Relaxed structures from a DFT study of F on C's site at the C core of the Lomer edge dislocation in SiC (F-43m)

They can include metastable forms and reference structures, such as a clean host or a free molecule. Learned potentials proposed many of the starting structures, and made any amorphous part.

The defect in the dipole's cell (C279FSi280, charge +3), relaxed in r2SCAN:
560
Lattice="15.3561 -15.482 -1.5404 15.3562 15.482 1.5401 0 0 12.3218" pbc="T T T"
Si 15.328 -13.818 0.002
C 13.924 -12.652 0
C 16.975 -12.724 0
Si 15.756 -9.392 0
Si 18.832 -9.436 0
Si 12.745 -9.319 0.001
Si 9.728 -9.217 0.002
C 14.282 -8.261 0
C 17.318 -8.297 0.001
C 20.433 -8.346 0
C 8.181 -8.207 0.001
C 11.269 -8.213 0.001
Si 6.648 -5.168 0
Si 9.726 -5.167 0
Si 12.738 -5.073 0
Si 15.74 -4.972 0.007
Si 18.826 -4.934 0.005
Si 21.98 -4.884 -0.002
Si 25.143 -4.902 -0.01
C 8.185 -4.182 0
C 5.175 -4.063 0.001
C 11.197 -4.062 -0.001
C 14.164 -3.899 0
C 17.226 -3.828 0.014
C 20.347 -3.775 0.005
C 26.762 -3.797 -0.001
C 23.581 -3.728 -0.019
Si 7.033 -1.046 0.001
Si 9.338 -1.047 0
Si 4.188 -0.675 0.001
Si 12.183 -0.675 -0.001
Si 1.139 -0.581 0.002
Si 15.23 -0.573 -0.001
Si 18.334 -0.504 -0.003
Si 28.746 -0.518 0.002
Si 21.6 -0.398 0.008
Si 25.555 -0.374 0.002
C 15.083 -14.903 1.541
Si 14.084 -11.563 1.542
Si 17.133 -11.628 1.541
C 18.764 -10.557 1.54
C 15.67 -10.488 1.54
C 12.681 -10.375 1.54
Si 8.186 -7.192 1.54
Si 11.276 -7.191 1.541
Si 14.295 -7.191 1.541
Si 17.332 -7.184 1.541
Si 20.439 -7.198 1.54
Si 23.55 -7.21 1.539
C 6.638 -6.183 1.54
C 9.732 -6.183 1.54
C 12.78 -6.119 1.54
C 15.794 -6.071 1.542
C 18.873 -6.062 1.542
C 21.996 -6.034 1.539
Si 8.186 -3.18 1.541
Si 5.25 -3.023 1.541
Si 11.124 -3.022 1.54
Si 14.037 -2.816 1.54
Si 26.858 -2.677 1.541
Si 23.623 -2.606 1.511
C 6.768 -2.052 1.541
C 9.602 -2.053 1.54
C 3.935 -1.755 1.541
C 12.438 -1.754 1.54
C 15.455 -1.651 1.543
C 21.923 -1.576 1.505
C 28.547 -1.612 1.542
C 25.348 -1.492 1.54
Si 6.247 1.443 1.541
Si 10.113 1.441 1.54
Si 3.063 1.603 1.541
Si 13.284 1.609 1.538
Si 16.336 1.697 1.527
Si 19.267 1.832 1.49
Si 27.663 1.757 1.541
Si 24.853 2.087 1.537
C 8.179 2.411 1.54
C 4.785 2.656 1.54
C 11.57 2.659 1.539
C 14.715 2.775 1.536
C 17.723 2.887 1.523
C 26.397 3.051 1.536
C 23.525 3.291 1.547
Si 9.747 5.948 1.539
Si 6.621 5.951 1.54
Si 12.89 6.043 1.538
Si 15.963 6.095 1.536
Si 18.985 6.157 1.54
Si 21.995 6.26 1.544
C 8.186 7.113 1.539
C 11.296 7.128 1.539
C 14.407 7.181 1.539
C 17.449 7.211 1.54
C 20.457 7.265 1.541
Si 18.995 10.402 1.541
Si 12.919 10.528 1.54
Si 16.003 10.488 1.541
C 14.525 11.621 1.541
C 17.57 11.575 1.541
Si 17.107 -2.716 1.559
Si 20.299 -2.659 1.551
C 18.577 -1.526 1.572
Si 22.26 2.02 1.552
C 20.673 2.965 1.586
Si 15.328 -13.818 3.082
C 13.924 -12.652 3.081
C 16.975 -12.724 3.081
Si 15.756 -9.393 3.081
Si 18.833 -9.436 3.08
Si 12.745 -9.319 3.082
Si 9.728 -9.217 3.08
C 14.282 -8.262 3.08
C 17.319 -8.298 3.08
C 20.434 -8.347 3.08
C 8.181 -8.208 3.079
C 11.269 -8.214 3.08
Si 6.648 -5.168 3.081
Si 9.727 -5.167 3.081
Si 12.739 -5.073 3.08
Si 15.74 -4.974 3.08
Si 18.829 -4.935 3.08
Si 21.991 -4.886 3.08
Si 25.148 -4.901 3.081
C 8.186 -4.182 3.081
C 5.176 -4.063 3.082
C 11.198 -4.062 3.08
C 14.165 -3.899 3.079
C 17.226 -3.835 3.079
C 20.36 -3.78 3.08
C 26.767 -3.798 3.082
C 23.589 -3.722 3.081
Si 7.032 -1.047 3.081
Si 9.333 -1.048 3.081
Si 4.19 -0.675 3.081
Si 12.17 -0.675 3.08
Si 1.144 -0.581 3.082
Si 15.197 -0.568 3.079
Si 21.992 -0.614 3.08
Si 28.761 -0.518 3.082
Si 25.599 -0.372 3.082
Si 18.256 -0.338 3.078
F 20.503 0.056 3.081
C 5.907 0.382 3.081
C 10.452 0.382 3.08
C 2.809 0.52 3.081
C 13.536 0.529 3.079
C 16.566 0.632 3.079
C 27.357 0.671 3.082
C 22.854 0.993 3.08
C 24.453 1.082 3.081
Si 8.18 3.585 3.081
Si 4.912 3.766 3.081
Si 11.446 3.767 3.08
Si 14.57 3.866 3.08
Si 17.605 3.957 3.079
Si 20.593 4.08 3.079
Si 26.485 4.097 3.082
Si 23.537 4.267 3.081
C 6.595 4.788 3.081
C 9.768 4.787 3.08
C 12.95 4.928 3.08
C 16.032 5.009 3.08
C 19.043 5.096 3.08
C 22.001 5.246 3.08
C 25.067 5.255 3.081
Si 11.3 8.273 3.08
Si 14.402 8.289 3.081
Si 17.44 8.28 3.081
Si 20.455 8.288 3.081
C 9.756 9.436 3.078
C 12.868 9.406 3.081
C 15.945 9.396 3.081
C 18.951 9.357 3.081
Si 14.649 12.719 3.082
Si 17.698 12.658 3.082
C 16.277 13.815 3.082
C 15.076 -14.904 4.622
Si 14.083 -11.564 4.622
Si 17.133 -11.629 4.621
C 18.764 -10.557 4.621
C 15.67 -10.488 4.621
C 12.682 -10.374 4.623
Si 8.185 -7.193 4.62
Si 11.276 -7.191 4.62
Si 14.295 -7.191 4.62
Si 17.332 -7.184 4.619
Si 20.44 -7.198 4.62
Si 23.55 -7.21 4.622
C 6.638 -6.184 4.62
C 9.732 -6.184 4.62
C 12.78 -6.12 4.619
C 15.794 -6.071 4.618
C 18.873 -6.062 4.618
C 21.997 -6.034 4.621
Si 8.186 -3.18 4.622
Si 5.25 -3.024 4.622
Si 11.124 -3.022 4.62
Si 14.037 -2.816 4.619
Si 17.107 -2.715 4.6
Si 20.299 -2.659 4.609
Si 26.858 -2.677 4.623
C 6.768 -2.053 4.622
C 9.602 -2.053 4.621
C 3.935 -1.755 4.622
C 12.437 -1.755 4.619
C 15.455 -1.651 4.615
C 28.547 -1.612 4.622
C 18.577 -1.525 4.587
C 25.348 -1.492 4.623
Si 6.248 1.443 4.621
Si 10.113 1.441 4.621
Si 3.063 1.603 4.622
Si 13.284 1.609 4.621
Si 16.336 1.697 4.631
Si 27.664 1.757 4.623
Si 22.261 2.02 4.608
Si 24.853 2.087 4.627
C 8.18 2.411 4.621
C 4.785 2.656 4.621
C 11.57 2.659 4.621
C 14.715 2.776 4.623
C 17.724 2.886 4.637
C 20.674 2.966 4.574
C 26.398 3.051 4.626
C 23.525 3.291 4.614
Si 9.748 5.949 4.622
Si 6.622 5.951 4.621
Si 12.89 6.044 4.622
Si 15.964 6.096 4.625
Si 18.985 6.157 4.62
Si 21.995 6.261 4.616
C 8.188 7.113 4.621
C 11.296 7.129 4.622
C 14.407 7.181 4.623
C 17.449 7.211 4.621
C 20.457 7.265 4.62
Si 18.996 10.402 4.622
Si 12.922 10.528 4.622
Si 16.004 10.488 4.622
C 14.527 11.621 4.622
C 17.571 11.575 4.622
Si 23.623 -2.606 4.65
C 21.924 -1.576 4.656
Si 19.269 1.834 4.672
C 17.226 -3.828 6.145
C 19.737 0.678 6.128
Si 20.595 4.067 6.149
C 22 5.24 6.148
Si 15.325 -13.819 6.162
C 13.92 -12.654 6.162
C 16.973 -12.725 6.161
Si 15.755 -9.392 6.161
Si 18.832 -9.436 6.161
Si 12.745 -9.319 6.162
Si 9.729 -9.219 6.159
C 14.282 -8.261 6.16
C 17.318 -8.297 6.16
C 20.433 -8.346 6.161
C 8.181 -8.211 6.157
C 11.269 -8.214 6.159
Si 6.648 -5.17 6.161
Si 9.726 -5.169 6.161
Si 12.738 -5.074 6.16
Si 15.74 -4.972 6.152
Si 18.826 -4.934 6.155
Si 21.98 -4.884 6.162
Si 25.143 -4.902 6.172
C 8.185 -4.183 6.161
C 5.176 -4.064 6.162
C 11.197 -4.064 6.16
C 14.164 -3.899 6.158
C 20.347 -3.775 6.155
C 26.762 -3.796 6.164
C 23.582 -3.728 6.18
Si 7.033 -1.046 6.162
Si 9.337 -1.047 6.161
Si 4.189 -0.675 6.162
Si 12.183 -0.675 6.16
Si 1.139 -0.581 6.163
Si 15.23 -0.573 6.159
Si 18.334 -0.504 6.162
Si 28.746 -0.518 6.162
Si 21.601 -0.399 6.151
Si 25.555 -0.374 6.162
C 5.907 0.382 6.162
C 10.46 0.381 6.16
C 2.807 0.52 6.162
C 13.557 0.524 6.159
C 16.641 0.595 6.156
C 27.336 0.671 6.162
C 22.738 1.051 6.165
C 24.372 1.059 6.159
Si 8.182 3.585 6.162
Si 4.912 3.766 6.161
Si 11.45 3.766 6.162
Si 14.578 3.863 6.167
Si 17.616 3.948 6.183
Si 26.486 4.097 6.165
Si 23.539 4.265 6.154
C 6.595 4.787 6.161
C 9.77 4.786 6.162
C 12.955 4.926 6.163
C 16.04 5.007 6.169
C 19.049 5.092 6.155
C 25.068 5.255 6.157
Si 11.301 8.273 6.164
Si 14.403 8.29 6.164
Si 17.441 8.28 6.162
Si 20.456 8.287 6.16
C 9.756 9.436 6.165
C 12.869 9.406 6.163
C 15.946 9.396 6.163
C 18.952 9.357 6.162
Si 14.649 12.719 6.163
Si 17.699 12.658 6.162
C 16.278 13.815 6.162
C 15.074 -14.904 7.702
Si 14.082 -11.564 7.702
Si 17.132 -11.628 7.702
C 18.763 -10.557 7.701
C 15.669 -10.487 7.701
C 12.68 -10.376 7.702
Si 8.184 -7.198 7.702
Si 11.275 -7.193 7.701
Si 14.295 -7.19 7.699
Si 17.33 -7.183 7.699
Si 20.436 -7.197 7.7
Si 23.546 -7.208 7.702
C 6.638 -6.186 7.701
C 9.73 -6.187 7.701
C 12.779 -6.12 7.7
C 15.793 -6.068 7.696
C 18.869 -6.061 7.697
C 21.99 -6.032 7.702
Si 8.186 -3.18 7.701
Si 5.249 -3.023 7.702
Si 11.124 -3.022 7.7
Si 14.036 -2.818 7.7
Si 17.092 -2.748 7.698
Si 20.254 -2.663 7.7
Si 26.843 -2.673 7.702
Si 23.566 -2.553 7.704
C 6.768 -2.052 7.702
C 9.603 -2.053 7.701
C 3.933 -1.755 7.702
C 12.438 -1.755 7.7
C 15.457 -1.66 7.698
C 18.554 -1.599 7.697
C 28.537 -1.611 7.703
C 21.772 -1.486 7.701
C 25.326 -1.485 7.702
Si 6.248 1.443 7.702
Si 10.123 1.44 7.701
Si 3.061 1.603 7.702
Si 13.307 1.604 7.701
Si 16.396 1.67 7.702
Si 19.422 1.765 7.698
Si 27.657 1.754 7.703
Si 22.255 2.07 7.701
Si 24.837 2.075 7.702
C 8.182 2.412 7.701
C 4.784 2.656 7.702
C 11.582 2.656 7.701
C 14.748 2.761 7.701
C 17.801 2.835 7.701
C 20.7 3.033 7.696
C 26.388 3.042 7.702
C 23.542 3.309 7.699
Si 9.749 5.948 7.703
Si 6.622 5.951 7.702
Si 12.894 6.042 7.704
Si 15.969 6.093 7.707
Si 18.991 6.154 7.7
Si 21.995 6.254 7.696
C 8.187 7.113 7.702
C 11.298 7.128 7.704
C 14.41 7.181 7.705
C 17.454 7.209 7.701
C 20.46 7.263 7.699
Si 18.996 10.401 7.702
Si 12.919 10.529 7.704
Si 16.004 10.488 7.703
C 14.525 11.621 7.703
C 17.571 11.575 7.703
Si 15.325 -13.819 9.243
C 13.919 -12.653 9.242
C 16.973 -12.725 9.242
Si 15.756 -9.391 9.241
Si 18.831 -9.435 9.241
Si 12.746 -9.318 9.242
Si 9.729 -9.219 9.245
C 14.283 -8.259 9.24
C 17.317 -8.295 9.241
C 20.431 -8.346 9.241
C 8.181 -8.211 9.245
C 11.269 -8.213 9.242
Si 6.648 -5.17 9.241
Si 9.725 -5.169 9.241
Si 12.736 -5.075 9.24
Si 15.733 -4.981 9.24
Si 18.82 -4.94 9.241
Si 21.968 -4.878 9.241
Si 25.131 -4.889 9.242
C 8.185 -4.182 9.241
C 5.175 -4.063 9.242
C 11.196 -4.063 9.24
C 14.161 -3.901 9.24
C 17.213 -3.847 9.24
C 20.339 -3.783 9.241
C 26.754 -3.793 9.242
C 23.552 -3.698 9.241
Si 7.033 -1.046 9.242
Si 9.339 -1.047 9.241
Si 4.188 -0.675 9.242
Si 12.186 -0.675 9.24
Si 1.137 -0.581 9.243
Si 15.236 -0.576 9.24
Si 18.342 -0.512 9.24
Si 28.742 -0.518 9.243
Si 21.55 -0.372 9.241
Si 25.546 -0.372 9.243
C 5.907 0.382 9.242
C 10.463 0.38 9.241
C 2.806 0.52 9.242
C 13.564 0.521 9.24
C 16.653 0.584 9.24
C 19.753 0.672 9.24
C 27.332 0.671 9.243
C 22.728 1.059 9.241
C 24.363 1.06 9.242
Si 8.183 3.584 9.242
Si 4.912 3.766 9.242
Si 11.457 3.764 9.241
Si 14.593 3.854 9.241
Si 17.644 3.922 9.241
Si 20.605 4.089 9.241
Si 26.484 4.094 9.243
Si 23.545 4.274 9.242
C 6.595 4.787 9.242
C 9.773 4.785 9.242
C 12.963 4.921 9.241
C 16.058 4.994 9.242
C 19.053 5.098 9.241
C 22.011 5.254 9.241
C 25.073 5.261 9.242
Si 11.299 8.273 9.245
Si 14.402 8.291 9.243
Si 17.443 8.279 9.242
Si 20.457 8.284 9.241
C 9.753 9.436 9.247
C 12.866 9.407 9.243
C 15.946 9.396 9.243
C 18.954 9.355 9.242
Si 14.643 12.72 9.243
Si 17.696 12.658 9.242
C 16.274 13.816 9.243
C 15.076 -14.904 10.783
Si 14.083 -11.563 10.782
Si 17.132 -11.628 10.782
C 18.763 -10.557 10.781
C 15.67 -10.487 10.781
C 12.682 -10.373 10.78
Si 8.185 -7.193 10.783
Si 11.276 -7.191 10.783
Si 14.295 -7.19 10.783
Si 17.33 -7.183 10.783
Si 20.436 -7.197 10.782
Si 23.546 -7.209 10.78
C 6.638 -6.184 10.782
C 9.732 -6.184 10.782
C 12.78 -6.119 10.781
C 15.793 -6.068 10.785
C 18.869 -6.061 10.784
C 21.99 -6.032 10.78
Si 8.186 -3.18 10.782
Si 5.249 -3.023 10.782
Si 11.124 -3.022 10.781
Si 14.036 -2.818 10.781
Si 17.091 -2.748 10.782
Si 20.254 -2.663 10.781
Si 26.842 -2.673 10.783
Si 23.566 -2.553 10.779
C 6.768 -2.052 10.782
C 9.603 -2.052 10.781
C 3.933 -1.755 10.782
C 12.438 -1.755 10.781
C 15.457 -1.66 10.782
C 18.554 -1.6 10.783
C 28.537 -1.611 10.783
C 21.772 -1.486 10.781
C 25.326 -1.485 10.783
Si 6.247 1.443 10.782
Si 10.123 1.44 10.781
Si 3.061 1.603 10.783
Si 13.307 1.604 10.78
Si 16.396 1.67 10.778
Si 19.422 1.764 10.783
Si 27.657 1.754 10.783
Si 22.255 2.069 10.78
Si 24.837 2.075 10.783
C 8.182 2.412 10.782
C 4.784 2.656 10.782
C 11.582 2.656 10.781
C 14.748 2.761 10.781
C 17.801 2.835 10.781
C 20.7 3.034 10.786
C 26.387 3.042 10.782
C 23.542 3.309 10.784
Si 9.748 5.947 10.781
Si 6.621 5.951 10.781
Si 12.894 6.041 10.78
Si 15.969 6.093 10.776
Si 18.991 6.153 10.782
Si 21.996 6.254 10.787
C 8.186 7.112 10.781
C 11.299 7.125 10.781
C 14.41 7.18 10.779
C 17.454 7.209 10.783
C 20.46 7.262 10.784
Si 18.996 10.402 10.782
Si 12.914 10.531 10.783
Si 16.001 10.488 10.782
C 14.522 11.622 10.783
C 17.57 11.575 10.783
C 5.907 0.382 12.322
C 10.46 0.381 12.322
C 2.807 0.52 12.323
C 13.557 0.524 12.322
C 16.641 0.595 12.325
C 27.336 0.671 12.324
C 22.738 1.051 12.317
C 24.372 1.059 12.326
Si 8.181 3.585 12.321
Si 4.912 3.766 12.322
Si 11.45 3.766 12.32
Si 14.579 3.863 12.315
Si 17.616 3.947 12.299
Si 20.595 4.066 12.333
Si 26.487 4.098 12.321
Si 23.539 4.265 12.329
C 6.594 4.788 12.322
C 9.77 4.786 12.321
C 12.955 4.925 12.319
C 16.04 5.007 12.313
C 19.049 5.092 12.327
C 22 5.24 12.335
C 25.068 5.256 12.326
Si 11.299 8.272 12.319
Si 14.402 8.29 12.32
Si 17.44 8.28 12.321
Si 20.456 8.287 12.323
C 9.753 9.435 12.317
C 12.866 9.406 12.321
C 15.945 9.396 12.322
C 18.951 9.357 12.323
Si 14.643 12.72 12.323
Si 17.696 12.658 12.323
C 16.273 13.816 12.323
C 19.737 0.677 12.352
